Within RPBE, substitutional Ti on Si sites at the (110) twin boundary of MnP-type NiSi (A = 0.68 nm² per solute) (remark: not checked against measurements; the fracture surfaces are metastable) is found to have a Rice-Wang strengthening energy per solute atom (positive = strengthening, negative = embrittling), solute in its most stable site on either fracture surface of 0.38 eV.
B in an interstitial site at the coincidence boundary between TiSi2(001) (C54 phase) and TiN(111) (Ti-terminated) (one solute atom per 1.38 nm², matched at 7:19 surface cells, rotated by 4.2°, TiN strained by -3.1% and -3.6%, with a the shortest axis and c the longest) was studied in DFT-r2SCAN (remark: this method missed its lab check; an idealized interface, with no sites tried inside the TiN; may not be fully relaxed; the host has moments that may be an artifact; the interface was relaxed in a higher electronic state; the conductor would break within itself first), where its solute-induced change in the work of separation per solute atom in the Rice-Wang model, solute on the TiSi2 side after fracture (negative = embrittling) equals 0.09 eV and its ΔW_sep/A, solute on the TiSi2 fracture surface equals 0.01 J/m^2.